DFT results

Calculations on a Se_i center in cubic Co1 Ga1 Sn1 (F-43m) with r²SCAN yield a change in total cell magnetisation on addition of one selenium atom of 0.41 μ_B.